DFT results

PdGa in P213, (001) surface, 7.3 Å film by r2SCAN meta-GGA -> mean nearest-neighbour distance 2.538 angstrom, film thickness measured between the outermost atomic centers 5.558 angstrom, min. internuclear distance 2.515 angstrom
K1 Se3 Tl1 (110) surface in Cmc2$_{1}$, 18.0 Å thick by HSE06 hybrid DFT -> mean nearest-neighbour distance 2.727 angstrom, film thickness measured between the outermost atomic centers 17.37 angstrom, min. internuclear distance 2.350 angstrom
Ir1 P1 Zr2 (010) surface in P2$_{1}$/m, 3.8 Å thick by r2SCAN meta-GGA -> mean nearest-neighbour distance 2.553 angstrom, film thickness measured between the outermost atomic centers 2.031 angstrom, min. internuclear distance 2.548 angstrom
KOsF6 in R-3, (11-20) surface, 3.8 Å film by r2SCAN meta-GGA -> mean nearest-neighbour distance 1.988 angstrom, film thickness measured between the outermost atomic centers 2.625 angstrom, min. internuclear distance 1.897 angstrom
Fe3 V1 Zr2 (10$\bar{1}$0) surface in P6$_{3}$/mmc, 4.3 Å thick by r2SCAN meta-GGA (remark: doubtful) -> mean nearest-neighbour distance 2.560 angstrom, film thickness measured between the outermost atomic centers 2.903 angstrom, min. internuclear distance 2.383 angstrom
Mn5 Ti4 W1 (110) surface in P4/mmm, 8.3 Å thick by DFT (PBEsol) -> mean nearest-neighbour distance 2.483 angstrom, film thickness measured between the outermost atomic centers 6.359 angstrom, min. internuclear distance 2.425 angstrom
S3 Sr1, thin (100)-oriented layer, about 13 Å thick, with tellurium in place of the outermost sulfur by DFT (PBEsol) -> mean nearest-neighbour distance 2.378 angstrom, thickness d from the bottommost to the topmost atom 13.32 angstrom, distance from a substituent to the closest unsubstituted atom of the slab 2.478 angstrom
Cu1 Fe1 Pd2 (100) surface in I4/mmm, 3.9 Å thick by DFT (PBEsol) -> mean nearest-neighbour distance 2.530 angstrom, film thickness measured between the outermost atomic centers 1.986 angstrom, min. internuclear distance 2.519 angstrom
N2 Sc1 Ta1 (11$\bar{2}$0) surface in P6$_{3}$/mmc, 6.1 Å thick by r2SCAN meta-GGA -> mean nearest-neighbour distance 2.071 angstrom, film thickness measured between the outermost atomic centers 4.639 angstrom, min. internuclear distance 1.952 angstrom
Al1 Gd1, thin (110)-oriented layer, about 8 Å thick, with gallium in place of the outermost aluminum by DFT (PBEsol) -> mean nearest-neighbour distance 3.084 angstrom, thickness d from the bottommost to the topmost atom 5.180 angstrom, distance from a substituent to the closest unsubstituted atom of the slab 3.065 angstrom
Cd2HgZn2Se5 in R3m, (11-20) surface, 4.2 Å film by HSE06 hybrid DFT -> mean nearest-neighbour distance 2.483 angstrom, film thickness measured between the outermost atomic centers 2.739 angstrom, min. internuclear distance 2.383 angstrom
HfZr2MoC4 in R3m, (11-20) surface, 8.1 Å film by r2SCAN meta-GGA -> mean nearest-neighbour distance 2.139 angstrom, film thickness measured between the outermost atomic centers 6.514 angstrom, min. internuclear distance 1.906 angstrom